First-principles data

crystal  case  theory  remark  energy of mixing from Mo4Se5S3 and Ta4Se5S3 as such sheets [meV/atom]
Mo3TaSe5S3  2D sheet  PBE  doubtful: it includes the strain energy of another functional's geometry  15.93